Sr$_2$SeTe (No. 166); r²SCAN; calculated band-gap energy 2.21 eV
Sr6S5Te (C2/m); HSE06 (remark: without LO-TO splitting); maximum zone-center phonon frequency (no LO-TO splitting) 244 cm⁻¹
GaAl3N3P (Amm2); PBEsol; Hill shear modulus 80.86 GPa; E$_{Hill}$ 205.5 GPa; Poisson's ratio (Hill) 0.271; Vickers hardness H$_V$ from an empirical formula 12.21 GPa; longitudinal wave velocity of the polycrystalline aggregate 8.407 km/s; speed of sound (shear waves, polycrystal) 4.712 km/s
BaMgTe$_2$ (No. 63); SOGGA (remark: without LO-TO splitting); maximum zone-center phonon frequency (no LO-TO splitting) 286 cm⁻¹